BaSr8In12Se15 (space group P31m, No. 157) by r²SCAN+rVV10 → ΔH_f -1.4 eV atom⁻¹
BiB3S6 (space group Pa-3, No. 205) by r²SCAN+rVV10 → atomic volume 17 Å3/atom
ordered Ta1.5Nb0.5Si (space group Cmmm, No. 65), (111) surface by PBEsol → work function Φ 4.0 eV
potassium strontium orthovanadate (space group Pnma, No. 62) by r²SCAN → theoretical energy band gap 4.3 eV
Y2Zn4ThO4S5 (space group P-4m2), (201) surface by r²SCAN (remark: may be polar) → surface energy σ 0.9 J m⁻²
Te20O41 (space group P1, No. 1) by r²SCAN → ΔH_f -1.0 eV atom⁻¹
B2 ruthenium monosilicide, (110) surface, slab: large by r²SCAN → C adsorption energy (r2SCAN) 2.77 eV, O adsorption energy (r2SCAN) -0.16 eV, r2SCAN-calculated ΔΔE_ads(C − O) 2.93 eV
Cs3Zn3As2P (space group Cmcm, No. 63) by r²SCAN → density ρ 4.78 g cm⁻³, E_hull (compound itself excluded from the hull) 2 meV per atom, cohesive energy 2.28 eV atom⁻¹
Hf4AgHg2N2 (space group P2/m) by r²SCAN → rigidity modulus 68 GPa, Young's modulus (Y) 176 GPa
Cu2Se (space group P21/c) by r²SCAN → magnetic moment 0.0 μB per atom
V2O4(SeO3) (space group P212121, No. 19), (110) surface by r²SCAN (remark: perhaps lowered by a distortion) → surface energy σ 0.1 J m⁻²
ordered Ga0.2Al0.8As (space group P21, No. 4) by r²SCAN+rVV10 → ΔH_f -0.6 eV atom⁻¹
Ca2Rh2In (space group Immm), neutral Ca vacancy, Ca-rich by r²SCAN → ΔE_f 3.1 eV
Mg2Zn2Ta2O9 (space group P-3c1) by HSE06 → magnetic moment 0.0 μB per atom
HgBe7Te8 (space group C2, No. 5) by r²SCAN → ΔH_f -0.4 eV atom⁻¹
zinc-blende scandium monophosphide, (110) surface by r²SCAN+rVV10 → surface energy σ 1.1 J m⁻²
LiY2FeO6 (space group P21/c) by r²SCAN+rVV10 → ΔH_f -2.9 eV atom⁻¹
LuAl(BO3)2 (space group R-3, No. 148) by HSE06 → theoretical smallest valence-to-conduction band separation at the same k-point 7.87 eV, theoretical band-gap energy (incl. SOC) 7.74 eV
chalcopyrite CdSnP2 (space group I-42d), (110) surface by r²SCAN → valence band maximum below the vacuum level 5.5 eV
Bi2Re3O12 (space group P-3m1, No. 164) by r²SCAN → ΔH_f -1.5 eV atom⁻¹
TcPd6Au (space group C2/m) by PBEsol → rigidity modulus 77 GPa, Young's modulus (Y) 206 GPa
beta-indium(II) selenide by r²SCAN+rVV10 → density ρ 5.44 g cm⁻³, E_hull (compound itself excluded from the hull) -41 meV per atom, cohesive energy 3.33 eV atom⁻¹ [experimental value: density = 5.55 g/cm³ (hexagonal)]
LaNbO4 (space group I41/amd) by r²SCAN → rigidity modulus 35 GPa, Young's modulus (Y) 96 GPa
La2RuIr3 (space group P-3m1), (01-11) surface by r²SCAN+rVV10 → surface energy σ 2.0 J m⁻²
BaMg4Te5 (space group P213, No. 198) by r²SCAN+rVV10 → rigidity modulus 12 GPa, Young's modulus (Y) 32 GPa
NaGdZn6V16O48 (space group P1, No. 1) by r²SCAN (remark: the magnetic order is undecided) → magnetic moment 0.1 μB per atom
NaSr5Ca2MnMo7O32 (space group P2, No. 3) by HSE06 → theoretical energy band gap 2.3 eV
Mg6V2O9 (space group P-31m, No. 162) by HSE06 (remark: the magnetic order is undecided) → largest atom-resolved magnetic moment 1.51 μ_B, magnetization 0.00 T, min(E_non-FM) − E_FM -65 meV per magnetic atom
CoNi7 (space group Fm-3m) by r²SCAN → largest atom-resolved magnetic moment 1.96 μ_B, magnetization 0.95 T, absolute DOS spin polarization at E_F 72 %, min(E_non-FM) − E_FM 38 meV per magnetic atom
inverse spinel Mg2TiO4 (space group Imma) by r²SCAN → atomic volume 11 Å3/atom
Zn2BeSe3 (space group Cc) by r²SCAN → ΔH_f -0.9 eV atom⁻¹
SrMnSi (space group P4/nmm, No. 129) by r²SCAN+rVV10 → magnetic moment 0.0 μB per atom